zinc-blende InP (F-43m), interstitial Si, charge +2; r2SCAN meta-GGA; distance between Si and its 4 nearest P neighbours 2.44 Å; spring constant along the Si–P axis for each of the 4 nearest P atoms 1.9 eV/Å²; distance between Si and its 6 nearest In neighbours 3.17 Å; spring constant along the Si–In axis for each of the 6 nearest In atoms 2.1 eV/Å²